{"formula": "Rh2SrB2N", "sg": "I4/mmm, tetragonal", "case": "10 GPa", "xc": "PBEsol", "remark": "without LO-TO splitting", "top zone-centre optical mode [1/cm]": 1261}
{"formula": "Co3Ge2", "sg": "R-3m", "xc": "PBEsol", "remark": "without LO-TO splitting", "top zone-centre optical mode [1/cm]": 370}